P4O6(100) surface (P2_1/m, #11) | r2SCAN+rVV10 | specific surface energy 0.1 J/m^2